Calculated properties

When the (112̄0) face of MnSb (manganese monoantimonide) (P6₃/mmc) (8.0 Å film) is calculated with PET-OMat-S (machine-learned potential), the γ_surf is 0.89 J/m². We ran PBEsol on the (112̄0) face of ordered Hg₀.₅Zn₀.₅Se (P3m1) (6.2 Å film) and found that its γ_surf is 0.23 J/m². We ran PBEsol on the (110) face of TiMnGa₂ (Pmmm) (4.4 Å film) and found that its γ_surf is 1.54 J/m². When the (110) surface of CuGaAl (F-43m) (6.1 Å film) is calculated with PBE+D4 (remark: doubtful: it includes the strain energy of another functional's geometry), the γ_surf is 1.48 J/m². When the (001) face of rocksalt silver monochloride (10.9 Å film) is calculated with PBE (remark: doubtful: it includes the strain energy of another functional's geometry), the γ_surf is 0.05 J/m². We ran LDA on the (010) face of TiTaSi₄ (P2₁/m) (7.1 Å film) and found that its γ_surf is 1.74 J/m². When the (100) surface of Hf6CN5 (C2/m) (6.8 Å film) is calculated with PBEsol, the γ_surf is 1.58 J/m². When the (001) face of AlTaO₄ (aluminum orthotantalate) (P2/c) (7.3 Å film) is calculated with CHGNet 0.3.0+D3(BJ) (machine-learned potential), the γ_surf is 1.50 J/m². We ran PBE on the (100) surface of B3N2As (Imm2) (8.6 Å film) and found that its γ_surf is 0.12 J/m². When the (100) surface of TeO3 (Pnma) (5.3 Å film) is calculated with PBE, the γ_surf is 1.13 J/m². When the (100) face of Al₂Cd (I4/mmm) (7.6 Å film) is calculated with PET-OMAD-S (machine-learned potential), the γ_surf is 0.82 J/m². When the (010) face of TiPdSi₂ (Pmc2₁) (14.3 Å film) is calculated with MACE-MPA-0 (machine-learned potential), the γ_surf is 1.36 J/m².